Task: estimate the hybrid DFT (HSE06) result for Ca3La2O6 (space group C2/m).
Answer: calculated E_g 5.1 eV

Q: What does DFT (r2SCAN) give for hexagonal CSb₃Sc₂Zr₃ (space group P6₃/mcm)?
A: The volume per atom is 20 Å^3/atom.

Task: estimate the r²SCAN+U result for monoclinic Cr₂Ni₂O₇ (space group C2/m).
Answer: enthalpy of formation -1.6 eV per atom

Q: What does hybrid DFT (HSE06) give for MgAlF5 (space group Cm)?
A: The volume per atom is 12 Å^3/atom.